DFT results

Q: What does r2SCAN+rVV10 give for RhKTe2 in R-3m, #166?
A: The calculated largest gap near EF is 0.722 eV and the calculated highest occupied to lowest unoccupied eigenvalue gap is 0.722 eV.

Q: What does MS0 give for Br substituting for Se in HfPtS2Se2 in P-3m1 (1 in 8)?
A: The calculated largest gap near EF is 0.859 eV and the calculated highest occupied to lowest unoccupied eigenvalue gap is 0.000 eV.

Task: estimate the HISS result for the Pb_{i}^{0} defect in PbZrCa2O6 in R3, #146 (40-atom supercell).
Answer: calculated largest gap near EF 2.536 eV and calculated highest occupied to lowest unoccupied eigenvalue gap 2.536 eV

Q: What does LDA give for a neutral Zn vacancy in Tl2ZnI4 in P21 (28-atom cell)?
A: The calculated largest gap near EF is 2.121 eV and the calculated highest occupied to lowest unoccupied eigenvalue gap is 0.446 eV.

In the lab, undoped CuAlTe2 (chalcopyrite, I-42d) shows a band gap of 2.06 eV (300 K).
Task: estimate the HSE06 result for the Re_{Al} defect in chalcopyrite copper aluminium ditelluride (site fraction 1/8).
Answer: calculated largest gap near EF 1.136 eV and calculated highest occupied to lowest unoccupied eigenvalue gap 1.136 eV

Task: estimate the PBEsol result for the Se_{Cl} defect in CsClF6 in R-3m, #166 (site fraction 1/4) (remark: doubtful).
Answer: calculated largest gap near EF 1.529 eV

Task: estimate the r2SCANh result for a neutral Al vacancy in MgGaAlO4 in C2/m (42-atom cell).
Answer: calculated largest gap near EF 3.689 eV, calculated highest occupied to lowest unoccupied eigenvalue gap 0.513 eV, cell spin magnetic moment 3 Bohr magnetons and highest spin magnetic moment among all atomic sites 0.738 Bohr magnetons

Task: estimate the PBEsol result for P substituting for Se in a sheet of Mo2S2SeTe (1 in 6).
Answer: calculated largest gap near EF 1.168 eV and calculated highest occupied to lowest unoccupied eigenvalue gap 0.125 eV

Task: estimate the r²SCAN result for the V_{O}^{0} defect (4-fold site) in AuLaO3 in P21/m, #11 (30-atom supercell).
Answer: calculated largest gap near EF 1.907 eV and calculated highest occupied to lowest unoccupied eigenvalue gap 1.907 eV

Task: estimate the HSE06 result for the V_{Pd}^{0} defect in PdSrF6 in R-3, #148 (32-atom supercell) (remark: doubtful).
Answer: calculated largest gap near EF 3.294 eV

Task: estimate the HSE06 result for RhFeNi2O6 in R3.
Answer: calculated largest gap near EF 1.142 eV, calculated highest occupied to lowest unoccupied eigenvalue gap 0.502 eV and highest spin magnetic moment among all atomic sites 4.080 Bohr magnetons

Q: What does r²SCAN give for TlAgNa2Cl6 in R3, #146?
A: The calculated largest gap near EF is 2.777 eV and the calculated highest occupied to lowest unoccupied eigenvalue gap is 1.156 eV.